First-principles data

in-plane Al diffusion along the coincidence interface between Cu(111) and Si-terminated 3C-SiC(111), domain-matched at 13:9 surface unit cells, 13.9° twist, SiC carrying strains of -1.4% and -1.4% by r2SCAN (remark: this method missed its lab check; an idealized interface) -> Em of the Al–vacancy complex on Cu sites, ∥ [-101] 0.84 eV, Em of the Al–vacancy complex on Cu sites, ∥ [1-21] 0.84 eV
Al diffusion along the Σ13 (510)[001] symmetric tilt grain boundary in fcc Cu by r2SCAN (remark: this method missed its lab check) -> Em of the Al–vacancy complex on Cu sites, ∥ [001] 0.78 eV, Em of the Al–vacancy complex on Cu sites, ∥ [1-50] 1.56 eV, diffusion barrier of the Al interstitial or interstitialcy along [001] 0.50 eV
aluminum interfacial diffusion at the coincidence-lattice interface of Cu(111) against Ru(0001), surface cell ratio 13:12, misorientation 16.1°, Ru strain ε1 = -2.7%, ε2 = -2.7% by RPBE (remark: the same calculation in r2SCAN missed its lab check; an idealized interface) -> Em of the Al–vacancy complex on Cu sites, ∥ [-101] 0.71 eV, Em of the Al–vacancy complex on Cu sites, ∥ [1-21] 0.71 eV, diffusion barrier of the Al interstitial or interstitialcy along [-101] 0.36 eV, diffusion barrier of the Al interstitial or interstitialcy along [1-21] 0.36 eV